Simulation summary

Formula  Space group  Functional  Remark  Highest-frequency Γ mode without LO–TO splitting [cm-1]
Sn3AgPd5  P6_3/mcm  DFT (PBEsol)  without LO-TO splitting  223
Bi3Pd4  I4/mmm  DFT (PBEsol)  without LO-TO splitting  139
Ni5Ta  Cmmm  DFT (PBEsol)  without LO-TO splitting  277
TaW4Ir5  P4/mmm  DFT (PBEsol)  without LO-TO splitting  200
Fe5B2  Cmmm  DFT (PBEsol)  without LO-TO splitting  837
BiAu2Mg  P4/mmm  PET-OMat-S (machine-learned potential)  without LO-TO splitting  214
BaKSb  P6_3/mmc  DFT (PBEsol)  without LO-TO splitting  134
BiCuCa  P6_3mc  MACE-MPA-0 (machine-learned potential)  without LO-TO splitting  187
AgTi2Zr3  P4/mmm  EAM (force field)  without LO-TO splitting  245
NbAgSe3  Cmcm  DFT (PBEsol)  without LO-TO splitting  269
Sc3GeS2  Immm  PET-OMat-S (machine-learned potential)  without LO-TO splitting  287
Ca2N2S  C2/c  PET-MAD-S 1.6 (machine-learned potential)  without LO-TO splitting  1602
Ni5CuAl4  P4/mmm  MACE-MPA-0 (machine-learned potential)  without LO-TO splitting  339
Zn3Pd2Ti  P4mm  MACE-MPA-0 (machine-learned potential)  without LO-TO splitting  214
HfAg2BaSe4  I222  DFT (PBEsol)  without LO-TO splitting  230
Au3RbSi  R3m  DFT (PBEsol)  without LO-TO splitting  291